Calculated properties

Crystal	Symmetry	Case	Theory	Remark	Result	experimental value
GeSi3O8	C2	-2.4% biaxial strain in the (001) plane	HSE06@PBE	-	calculated bandgap 6.88 eV	-
CdPbO2	-	atomically thin sheet	PBEsol	-	ionisation energy 3.96 eV	-
Mn3Zn	I4/mmm	-	PET-OMat-S (machine-learned potential)	-	E_f 0.08 eV per atom	-
MgSnN2	P3m1	-3% biaxial strain in the (0001) plane, other dimensions held	PBE	without LO-TO splitting	highest optical phonon frequency at Γ 675 cm⁻¹	-
Sr2BiNbTe6	P-3m1	-	LAK	-	calculated bandgap 0.00 eV	-
B2 RuZr	Pm-3m	on the lattice of CuZr	PET-OMat-S (machine-learned potential)	-	modulus of rigidity (Hill average) 82.14 GPa; Hill Young's modulus EH 214.5 GPa; elastic constant C11 348.5 GPa; elastic constant C12 101.9 GPa; elastic constant C44 62.24 GPa; Poisson's ratio (Voigt–Reuss–Hill average) 0.306	-
Ti6AlSiC4	P-6m2	-	AM05	-	D(E) averaged from about 0.4 eV below to about 0.4 eV above EF 0.315 states/eV per atom	-
AlBNP	P3m1	at 5 gigapascals	SCAN	-	calculated bandgap 1.57 eV	-
TaVMoO8	Cm	at 2.5 gigapascals	PBEsol	-	calculated bandgap 1.04 eV	-
ordered In0.5Al0.5N	Pna2_1	-	PBE0@PBE	-	calculated bandgap 3.22 eV	In0.5Al0.5N (alloy, wurtzite, P63mc): optical gap = 2.56 eV (film, sputtered on sapphire, degenerate n-type 10^20-10^21 cm-3, Burstein-Moss shifted)
MoSSe	-	atomically thin sheet	HSE06	-	calculated bandgap 2.23 eV	-
YV5Al7	Imm2	-	PBE	-	magnetic moment per atom 0.00 μB/atom	-
Ca2OI2	Cmmm	-	MACE-MPA-0+D3(BJ) (machine-learned potential)	-	lowest zone-centre optic mode frequency (negative when imaginary) -50.18 cm⁻¹	-
Sr2ZrMnO6	P4/mmm	-	r2SCAN	not the ground state	maximum local spin moment 2.511 Bohr magnetons	-
ordered Sn0.5Ge0.25Si0.25	R3m	-	r2SCAN	-	D(E) averaged from about 0.2 eV below to about 0.2 eV above EF 0.150 states/eV per atom	-
Na2NiV2F14	C2/m	-	PBE+U	-	maximum local spin moment 1.840 Bohr magnetons	-